First-principles data

Compound  Space group  Case  Method  Average distance from each atom to its closest neighbor [Å]  ⟨d⟩ from the Hf site to its 8 NNs [Å]
HfCu2Al  P63/mmc  on the lattice of TiCu2Al  DFT-r2SCAN  2.480  2.644